First-principles data

We ran PBEsol+DMFT on a nanosheet of VPt2S4Te2 (C2/m, #12) (1-layer slab) and found that its largest lasting moment of a d shell in the paramagnet is 1.410 μB, its largest instantaneous moment of a d shell is 2.124 μB and its mass enhancement of the quasiparticles is 2.313.
We ran PBEsol+DMFT on MnFe2Ni3 (P4/mmm, #123) and found that its largest lasting moment of a d shell in the paramagnet is 2.388 μB and its largest instantaneous moment of a d shell is 2.908 μB.